First-principles data

We ran PBEsol ΔSCF on r²SCAN+rVV10 geometries on a C atom (bonded to 3 H and O) of intact adsorbed MeOH on bare, unpassivated amorphous Al₂O₃ (adsorbed at an areal density of 0.90/nm²) (remark: one small patch, and a learned potential made the glass; at best metastable, as a reacted form is lower) and found that its C 1s binding energy (referenced to the vacuum level of the adsorbate-free surface, calibrated to one measured line) is 293.42 eV.
When a C atom (in CO; bonded to O, and to Ir of the surface) of the adsorbed product of the step W(CO)6 → W(CO)5* + CO* on uncovered (111) face of iridium (adsorbed at an areal density of 0.98/nm²) is calculated with r²SCAN ΔSCF on r²SCAN+rVV10 geometries (remark: its lab check passed, but had no case like this; the product may have lower forms), the C 1s core-level binding energy (CLBE, Fermi-level reference, aligned to one measured peak) is 286.12 eV.
We ran RPBE ΔSCF on r²SCAN+rVV10 geometries on a C atom (bonded to H and 2 C; one of 4 alike) of intact adsorbed ZrCp(NMe2)3 on bare CoSi2(111), ending in a Si-Co-Si trilayer (coverage 0.91 per nm²) (remark: its lab check passed, but had no case like this; partly dissociated, with a bond stretched by over 18%; the hole is probably overscreened in this small cell; a charge-transfer final state, so the main line may lie higher) and found that its C 1s core-level binding energy (CLBE, Fermi-level reference, aligned to one measured peak) is 283.87 eV.
We ran HSE06 ΔSCF on r²SCAN+rVV10 geometries on a C atom (in C3H9Si; bonded to 3 H and Si; one of 3 alike) of reacted SiMe3Cl (split into C3H9FSi (with F from the slab, with no bond to the surface) and Cl (on Zn)) on fluorinated wurtzite ZnO(0001), with 5.6 bridging F per nm² (adsorbed at an areal density of 0.92/nm²) (remark: its lab check passed, but had no case like this; the slab has an unscreened polarization field; the slab's own field lowers the top's lines by roughly 0.2 eV against the substrate's; other products may be lower) and found that its C 1s binding energy (referenced to the vacuum level of the adsorbate-free surface, calibrated to one measured line) is 289.96 eV.